First-principles data

[ωB97M-V//r2SCAN+rVV10] Ge(100)-(2×1):OH,H with one OH and one H per dimer and the OH groups aligned along one side of the row, reaction O-H* + SiH2(NEt2)2 → O-SiH2(NEt2)* + HNEt2 (first ligand exchange), A = 1.28 nm² per surface cell (remark: not checked against measurements): pre-reaction adsorption energy, negative when bound = -0.90 eV, energy change on going from the separated reactants to the separated products = -0.96 eV, best-site reaction energy including product desorption, from separated reactants to separated products (best of the sites found) = -1.04 eV, energy of reaction from isolated reactants to adsorbed products, before any product desorbs = -1.42 eV, desorption energy of the gas-phase product = 0.46 eV
[r²SCAN] nitrogen vacancy near the Si3N4/Si(111) interface, d = 1.2 Å from interface 2 into a-Si3N4, local coordination 3 × Si (remark: one site in one model; the same calculation in HSE06 missed its lab check): (+1/0) charge transition level above the Si VBM = 0.12 eV, (0/-1) charge transition level above the Si VBM = 0.76 eV
[harmonic transition-state theory on optB88-vdW//rev-vdW-DF2] the reaction cyclo[CCCHCHCH]* → CCHCHCHC* on Rh(211) (remark: the same calculation in rev-vdW-DF2 missed its lab check on barriers): log10 of the forward rate constant in s⁻¹ at 200 °C = 8.6, log10 of the forward rate constant in s⁻¹ at 300 °C = 9.4, log10 of the forward rate constant in s⁻¹ at 400 °C = 10.0, 300 °C reverse rate constant, log10(k/s⁻¹) = 0.6
[r2SCAN+rVV10] tetragonal (P42/nmc) HfO2 with N on 3.12% of the anion sites and F on 3.12% of the anion sites, variable-cell relaxation to zero stress, Hf32O60N2F2 supercell (remark: the tetragonal cell is distorted, and is tetragonal only on average): cell volume normalised by the number of cation sites = 33.33 Å³
[ωB97M-V//PBE0-D3(BJ)] the gas-phase reaction HfEt(OMe)3 → HfEt(OMe)2 + OMe (remark: not checked against measurements): enthalpy of bond dissociation at 298 K = 511.3 kJ mol⁻¹, Gibbs free energy change of the reaction at 298 K and 1 bar = 457 kJ mol⁻¹, Gibbs free energy change of the reaction at 500 K and 1 bar = 417 kJ mol⁻¹, Gibbs free energy change of the reaction at 700 K and 1 bar = 378 kJ mol⁻¹
[DFT-LDA] HfO2:Cr (6.25 cat%) in the monoclinic P21/c phase with compensating V_O on 1.56% of sites, fully relaxed Hf30Cr2O63 supercell, one special quasi-random structure (remark: not checked against measurements): computed bandgap (counting any defect levels) = 1.00 eV
[r2SCAN + spin-orbit coupling + Boltzmann transport with a constant relaxation time] AlB2-type YB2, structure optimized with r2SCAN (remark: the same calculation in r2SCAN missed its lab check on Hall coefficients for a constant mean free path; the mean Hall coefficient's sign depends on the scattering that is assumed): ordinary R_H at 295 K (H ∥ a, low-field limit, negative if electron-like) = 1.56 ×10⁻¹⁰ m³/C, ordinary Hall resistivity per unit field ρ_H/B at 295 K for weak B along c (negative for electron-like conduction) = -0.334 ×10⁻¹⁰ m³/C, ordinary R_H at 295 K (low-field limit, directional average, negative if electron-like) = 0.932 ×10⁻¹⁰ m³/C
[r2SCAN-D4/SMD//B3LYP-D4 with 12 explicit outer waters] the aqueous equilibrium [AlF(H2O)5]²⁺ + F⁻ ⇌ [AlF2(H2O)4]⁺ + H2O (remark: the same calculation in ωB97M-V/SMD missed its lab check; the method's mean absolute error on like measurements is 1.9 log units): binding constant expressed as log10 K at 25 °C = 4.6
[r2SCAN+rVV10//rev-vdW-DF2] the reaction hfac* → CHC(CF3)O* + CF3CO* on Ru(0001), hfac: hexafluoroacetylacetonate (remark: the same calculation in rev-vdW-DF2 missed its lab check): barrier height from the adsorbed reactant to the transition state = 0.82 eV
[HSE06 ΔSCF on r2SCAN+rVV10 geometries] F/Si(100)-(2×1) (1 ML, one F per dimer atom), N atom (bonded to 2 C and Si, and to Si of the surface) of intact adsorbed SiMe3(NMe2), surface concentration Γ = 0.85 nm⁻² (remark: not checked against measurements): ΔBE(N 1s) vs. N bonded to 2 C and 1 Si in Me3SiNMe2(g) = 2.52 eV
[PBEsol + dilute-defect thermodynamics] Ni5Al3 in Cmmm, Ni vacancy, the 4h Ni site, with the a axis shorter than b (remark: not checked against measurements): effective defect formation energy in the stoichiometric compound at low temperature = 1.03 eV
[rev-vdW-DF2//r2SCAN+rVV10] initially clean RuAl(110) after adsorption of 12.0 I atoms per nm², reaction HI(g) → I(surface) + 1/2 H2(g), surface area of 1.00 nm² per cell (remark: r2SCAN+rVV10 missed its lab check; a rebuilt layer, which a real surface needn't reach; r2SCAN+rVV10's magnetism here may be an artefact): mean differential reaction energy over the range from zero to this coverage = -1.18 eV
[GGA-PBEsol] wurtzite AlN with Sc on 41.7% of the cation sites, with the dopants filling adjacent basal planes in turn, stress-free, Al28Sc20N48 cell, single domain: stiffness coefficient C11 = 281 GPa, stiffness coefficient C12 = 125 GPa, stiffness coefficient C13 = 130 GPa, stiffness coefficient C33 = 216 GPa, stiffness coefficient C44 = 71 GPa
[optB88-vdW//rev-vdW-DF2] reaction Mo((CH3)3CN)2Cl2* + Zn* → Mo((CH3)3CN)2Cl* + ZnCl* on Mo(110) (remark: the same calculation in rev-vdW-DF2 missed its lab check): barrier height from the separately adsorbed reactants = 0.50 eV
[ωB97M-V//ωB97X-D3(BJ)] gas-phase dissociation AlMeI⁺ → AlMe⁺ + I (remark: not checked against measurements): energy of dissociation at 0 K = 3.10 eV
[rev-vdW-DF2] antiparallel bilayer of CdI2-type CaCl2 on InSe in AbbA BaC stacking, anion positions in capital letters, lowest plane first, strained to remove the lattice mismatch (remark: not checked against measurements; sensitive to the choice of valence shells): d_int (distance between the layers' facing atomic planes) = 3.052 Å